hydroxylated (-111) surface of monoclinic HfO2 with 2.3 terminal and 2.3 bridging OH groups per nm², Si atom (bonded to 3 H, and to O of the surface) of intact adsorbed SiH3Cl, coverage 0.76 per nm² by r2SCAN ΔSCF on r2SCAN+rVV10 geometries (remark: not checked against measurements; partly dissociated, with a bond stretched by over 18%; at best metastable, as a reacted form is lower) -> Si 2p3/2 core-level shift with respect to gaseous SiH3Cl (its Si bound to 3 H and Cl) -1.81 eV, Si 2p3/2 initial-state shift with respect to Si bound to 3 H and Cl in the gas-phase SiH3Cl molecule -0.25 eV, ΔBE_final(Si 2p3/2) vs. gas-phase SiH3Cl, Si with 3 H and Cl neighbours -1.56 eV
Ge(100)(2×1) with 0.5 ML OH and 0.5 ML H paired on each dimer, with OH confined to one side of the row, Si atom (in Cl2HSi; bonded to H and 2 Cl, and to O of the surface) of reacted SiH2Cl2 (split into Cl2H2OSi (with OH from the slab, with no bond to the surface) and H (on Ge)), coverage 0.78 per nm² by HSE06 ΔSCF on r2SCAN+rVV10 geometries (remark: not checked against measurements; other products may be lower) -> binding-energy shift ΔEB of the Si 2p3/2 level from that of Si bound to 2 H and 2 Cl in gaseous SiH2Cl2 -1.12 eV